{"formula": "gas-phase dissociative ionization e⁻ + Co(vtms)(CO)2(NO) → Co(CO)2(NO) + SiMe3(vinyl)⁺ + 2 e⁻", "case": "vtms: vinyltrimethylsilane", "xc": "PBE0-D3(BJ)//ωB97X-D3(BJ)", "remark": "not checked against measurements", "thermochemical reaction threshold ΔE(0 K) [eV]": 10.05}